First-principles data

Calculations on vanadium incorporated on the zirconium sublattice in monoclinic zirconia [P21/c] (q = +2, S = 1/2, approximately C1 symmetry) with r2SCAN on HSE06 geometries (remark: a lower, rearranged state exists) yield a total spin population on the O atoms of 1.05 electrons, a total spin population on the V atoms of -0.02 electrons and a total spin population on the Zr atoms of -0.03 electrons.